First-principles data

Calculations on the Nb-Ru-Ir compound Nb4RuIr3 (No. 47) with r2SCAN meta-GGA yield an average QTAIM atomic volume of Nb of 12.8 Å3, an average QTAIM atomic volume of Ru of 17.2 Å3 and an average QTAIM atomic volume of Ir of 19.4 Å3.

With HSE06 hybrid DFT, we obtain for Bi4Mg(P2O7)4 (No. 1) a calculated minimum vertical gap between the valence and conduction bands of 1.24 eV, a calculated Eg (with SOC) of 1.20 eV and a calculated direct band gap with SOC of 1.26 eV.

Calculations on (NO2)PF6 (Cmmm) with r2SCAN+rVV10 yield a density-of-states mass of conduction electrons of 10 m_e, an effective DOS Nc (T = 300 K) of 8.1e+20 cm^-3, an energy of the next conduction band above the lowest one of 0.11 eV, a hole mass of 13 m_e, a mdh* of 16 m_e and a valence-band effective DOS at room temperature of 1.7e+21 cm^-3.

With r2SCAN+U, we obtain for ZnNiP2O7 (No. 2) an EFG Vzz (Zn) of -4.05 ×10²¹ V/m², a η of the EFG at Zn of 0.67, a Zn quadrupolar coupling constant CQ (absolute value) of 12.0 MHz, a position of the highest-frequency peak in the zinc NQR spectrum of 3.34 MHz, an EFG Vzz (Ni) of 7.77 ×10²¹ V/m² and a η of the EFG at Ni of 0.06.

Calculations on CoRh2Ge4 (C2/m) with r2SCAN meta-GGA yield an EFG Vzz (Co) of -1.55 ×10²¹ V/m², a η of the EFG at Co of 0.26, a Co quadrupolar coupling constant CQ (absolute value) of 15.7 MHz, a position of the highest-frequency peak in the cobalt NQR spectrum of 3.34 MHz, an EFG Vzz (Rh) of 5.30 ×10²¹ V/m² and a η of the EFG at Rh of 0.46.

With r2SCAN+rVV10, we obtain for thallium tantalum oxide (TlTaO3) (No. 163) a 2p-projected electron count per O site in the occupied bands of 4.9 and a centre of gravity of the occupied O 2p states with respect to the top of the valence band of -3.56 eV.

Calculations on Ba5(BO3)3(CN) (C2221) with r2SCAN meta-GGA yield a dE_g/dP of -19.6 meV/GPa, a calculated band gap volume deformation potential of 1.29 eV, a calculated dE_g^dir/d ln V of 1.36 eV and a B of 66.0 GPa.

Calculations on the Mg-Au-Ga compound Mg2Au4Ga (No. 12) with r2SCAN meta-GGA yield an ε2 at 3 eV excluding the intraband (Drude) term of 7.5 and an ε2 at 5 eV excluding the intraband (Drude) term of 3.2.